Task: estimate the PBEsol result for La₂CrNiO₆ [Fm3̄m, cubic].
Answer: total magnetic moment per atom 0.40 μB/atom

Q: What does r2SCAN give for Ti₅Cr₂N₇ [C2/m, monoclinic] (C2/m chemical order, 48% hetero-pairs)?
A: The total magnetic moment per atom is 0.20 μB/atom.

Q: What does EAM (force field) give for FePdPt₂ [P4/mmm, tetragonal] (remark: not the ground state)?
A: The V/N is 13.9 Å³/atom.

Q: What does PBEsol give for Cs₃Rb [Fm3̄m, cubic] (+2% (111) biaxial strain, out-of-plane dimension fixed)?
A: The N(E) within ~0.2 eV of EF is 1.078 states/eV per atom, the mean magnitude of the group velocity on the Fermi surface is 4.514 10⁵ m/s, the strain energy per atom is 1.428 meV per atom and the half-trace of the in-plane stress tensor (compression negative) is 0.105 GPa.

Task: estimate the PBEsol result for GdCo₂GeSi [I4mm, tetragonal].
Answer: N(E) within ~0.2 eV of EF 0.667 states/eV per atom, spin polarization near EF 8.32 % and maximum spin magnetic moment on a single atom 6.944 μ_B

Q: What does PBEsol give for ReTe₂ [P3̄m1, trigonal]?
A: The total magnetic moment per atom is 0.34 μB/atom.

Q: What does GFN1-xTB (tight binding) give for MoSeS [P6̄m2, hexagonal] (remark: doubtful: it relaxed to a cell whose proportions differ from the given one's by over 8%)?
A: The lowest optical phonon frequency at Γ (imaginary shown as negative) is 13.45 cm-1.

Task: estimate the SevenNet-l3i5+D3(BJ) (machine-learned potential) result for K₂MnF₄ [I4/mmm, tetragonal] (under uniaxial strain of -0.75% in the [110] direction).
Answer: V/N 16.8 Å³/atom

Q: What does PBE give for Sc₂InN₃ [Immm, orthorhombic]?
A: The enthalpy of formation is -1.13 eV per atom.

Task: estimate the rev-vdW-DF2 result for LaSn₃ [Pm3̄m, cubic] (in the unit cell of LaPb₃).
Answer: lowest optical phonon frequency at Γ (imaginary shown as negative) 41.45 cm-1

Q: What does PBEsol give for SnSiO₄ [I4̄, tetragonal] ((110)-plane biaxial strain: +1%)?
A: The static relative permittivity is 5.0.

Q: What does PET-OMat-S (machine-learned potential) give for Ta₂WMoP₄ [P3m1, trigonal]?
A: The C44 is 182.9 GPa, the ν_VRH is 0.236, the polycrystalline longitudinal sound velocity is 6.070 km s⁻¹, the transverse acoustic velocity vT in polycrystalline form is 3.568 km s⁻¹ and the ΘD (elastic) is 475.0 K.